V_O near the Al₂O₃/In₀.₅Ga₀.₅As(110) interface (2.5 Å into the amorphous Al2O3 from interface 2, the lower (110) face of In0.5Ga0.5As against Al2O3, at a site bonded to 3 Al) was studied in HISS (remark: one site in one model; includes a wider rearrangement of the stack; not converged with the cell's size; a lower structure may be missing; the same calculation in HSE06 missed its lab check), where its E(+2/0) − EV, with EV of In₀.₅Ga₀.₅As equals 0.26 eV.